| Compound | System | Method | Remark | Mean Bader charge of the cations in cation layer 7 from the face the polarization points toward [e] | Mean Bader charge of the cations in cation layer 8 from the face the polarization points toward [e] |
|---|---|---|---|---|---|
| vacuum-separated Hf₀.₅Zr₀.₅O₂ (101) slab containing 8 cation planes and constructed from the non-centrosymmetric orthorhombic structure (space group Pca2_1) | polar axis c, Hf and Zr in alternate planes, with 1 × (3 O replaced by 2 N) on each face per 37 Å² cell, faces named by its polarization as cut | r2SCAN+rVV10 | not checked against measurements; the film left that phase as it relaxed, and what it became depends on the search | 2.58 | 2.46 |